Calculated properties

formula & system & method & remark & result \\
\hline
amorphous indium zinc oxide with an atomic In:Zn ratio of 5:1 & O atom (bonded to 3 In; to 4 In without the defect; 3.34 Å from the defect) at interstitial H (charge -1; as a hydroxyl; nearest metals Zn at 2.4 Å, In at 2.6 Å, In at 2.9 Å, In at 3.0 Å and In at 3.0 Å) & r²SCAN & such values missed their lab check; a learned potential made the glass; the structure isn't a minimum in HSE06; it may ionize in a larger cell; metals trap two of the electrons, and in HSE06 such forms are almost never as stable as charge +1; includes a lasting rearrangement of the glass & ¹⁷O C_Q 2.61 MHz; quadrupolar asymmetry 0.61 \\
amorphous Ga-Zn oxide (Ga:Zn = 1:2) & O atom (bonded to 1 Ga and 3 Zn; 3.34 Å from the defect) at interstitial H (charge -1; as a hydroxyl; nearest metals Zn at 2.2 Å, Zn at 2.4 Å, Zn at 2.4 Å, Zn at 2.5 Å and Zn at 2.6 Å) & HSE06 on r²SCAN geometries & such values missed their lab check; a learned potential made the glass; metals trap two of the electrons, and in HSE06 such forms are almost never as stable as charge +1; includes a lasting rearrangement of the glass & ¹⁷O C_Q -2.64 MHz \\
amorphous indium gallium oxide with an atomic In:Ga ratio of 1:5 & O atom (bonded to 3 Ga at 1.83 to 1.90 Å), defect-free, quenched sample 4 & HSE06 on r²SCAN geometries & such values missed their lab check; a learned potential made the glass & ¹⁷O C_Q 6.13 MHz \\
amorphous In-Ga-Zn-O (In:Ga:Zn = 1:4:1) & O atom (bonded to 3 Ga and 1 Zn; 3.76 Å from the defect) at interstitial H (charge -1; as H on metal; nearest metals Zn at 1.8 Å, In at 1.9 Å, Ga at 2.9 Å, Zn at 2.9 Å and In at 3.1 Å) & HSE06 on r²SCAN geometries & such values missed their lab check; a learned potential made the glass; usually not the lowest form at this charge & ¹⁷O C_Q 2.53 MHz \\
amorphous indium gallium oxide with an atomic In:Ga ratio of 1:2 & O atom (bonded to 2 In and 1 Ga; 3.83 Å from the defect) at an O vacancy holding one H (charge -1; as H on metal; the missing O was bonded to 2 In and 1 Ga; nearest metals In at 1.9 Å, In at 1.9 Å, Ga at 1.9 Å, In at 3.3 Å and Ga at 3.5 Å) & HSE06 on r²SCAN geometries & such values missed their lab check; a learned potential made the glass; metals trap two of the electrons, and in HSE06 such forms are almost never as stable as charge +1 & ¹⁷O C_Q 3.84 MHz \\
amorphous In-Ga-Zn-O (In:Ga:Zn = 2:1:3) & O atom (bonded to 1 In, 1 Ga and 2 Zn; 3.94 Å from the defect) at an O vacancy holding two H (charge +2; as one H on metal and a hydroxyl; the missing O was bonded to 2 In and 2 Zn; nearest metals In at 2.1 Å, In at 2.2 Å, Zn at 2.6 Å, Zn at 3.1 Å and Zn at 3.2 Å) & LAK on r²SCAN geometries & such values missed their lab check; a learned potential made the glass & ¹⁷O C_Q 3.04 MHz \\
amorphous In-Ga-Zn-O (In:Ga:Zn = 2:1:1) & O atom (bonded to 3 In; 3.44 Å from the defect) at an O vacancy (charge +2; the missing O was bonded to 2 In and 1 Ga; nearest metals In at 2.0 Å, In at 2.3 Å, Ga at 2.5 Å, In at 3.1 Å and In at 3.4 Å) & r²SCAN & such values missed their lab check; a learned potential made the glass; includes a lasting rearrangement of the glass & ¹⁷O C_Q 4.70 MHz; quadrupolar asymmetry 0.50 \\
amorphous In-Ga-Zn-O (In:Ga:Zn = 3:2:1) & O atom (bonded to 2 In and 1 Ga; 3.74 Å from the defect) at interstitial H (charge +1; as a hydroxyl; nearest metals Ga at 2.4 Å, In at 2.6 Å, Ga at 2.7 Å, Ga at 2.7 Å and In at 3.2 Å) & r²SCAN & such values missed their lab check; a learned potential made the glass & ¹⁷O C_Q 5.56 MHz; quadrupolar asymmetry 0.51 \\